Simulation summary

According to PBEsol, Hf diffusion along the Σ11 (113)[1-10] symmetric tilt grain boundary in fcc Ir (remark: the same calculation in r2SCAN missed its lab check) has an energy of the substitutional Hf above the most stable state of Hf there of 0.00 eV and an energy of the pair of substitutional Hf and a vacancy on Ir sites above the most stable state of Hf there of 0.99 eV.